First-principles data

compound	space group	case	theory	average nearest-neighbor outward relaxation at the defect site [Å]	maximum change in position of a host atom [Å]
InAl3P2Sb2	P1	point defect V_{P}⁰ (next to 2 Al and 2 In), periodic cell with 32 atoms	PBE	-0.153	0.617
hawleyite (CdS)	-	point defect V_{S}⁰, periodic cell with 32 atoms	PBEsol	-0.420	0.420